Simulation summary

tetragonal Hf₂GeSb₃ in P4̄m2, tetragonal | r2SCAN+rVV10 | ΔHf: -0.52 eV atom⁻¹
LiCrSi₂O₆ pyroxene in C2/c, monoclinic | hybrid DFT (HSE06) | ΔHf: -2.70 eV atom⁻¹
rhombohedral Nb₅W₃ in R3̄m, rhombohedral | DFT (r2SCAN) | ΔHf: -0.03 eV atom⁻¹
rhombohedral YGaO₃ in R3̄, rhombohedral | DFT (r2SCAN) | ΔHf: -2.87 eV atom⁻¹
D023 MnPd3 in I4/mmm | DFT (r2SCAN) | ΔHf: -0.36 eV atom⁻¹
tetragonal ZrTiGe in P4/nmm, tetragonal, no spin | DFT (r2SCAN) | ΔHf: -0.81 eV atom⁻¹
Ti5NbIr6 in Immm | DFT (r2SCAN) | ΔHf: -0.93 eV atom⁻¹
rhombohedral CaNi₄O₈ in R3̄m, rhombohedral | r2SCAN+U | ΔHf: -1.27 eV atom⁻¹
monoclinic ScSbS₃ in P2₁/m, monoclinic | r2SCAN+rVV10 | ΔHf: -1.22 eV atom⁻¹
Zr2SnO2 in I4/mmm | r2SCAN+rVV10 | ΔHf: -2.41 eV atom⁻¹
TaSb3O8 in Pc | DFT (r2SCAN) | ΔHf: -1.96 eV atom⁻¹
rhombohedral Sr₃Ga₂O₆ in R3̄c, rhombohedral | hybrid DFT (HSE06) | ΔHf: -2.48 eV atom⁻¹
monoclinic SrCoRuO₅ in C2/c, monoclinic | r2SCAN+U | ΔHf: -1.77 eV atom⁻¹
InGaS3 in Cmc21 | DFT (r2SCAN) | ΔHf: -0.80 eV atom⁻¹
rhombohedral Ca₁₂Bi₇Ge₁₂AsO₄₈ in R3̄, rhombohedral | r2SCANh | ΔHf: -2.18 eV atom⁻¹
monoclinic LaPt₂Al₃ in C2/m, monoclinic | DFT (r2SCAN) | ΔHf: -1.10 eV atom⁻¹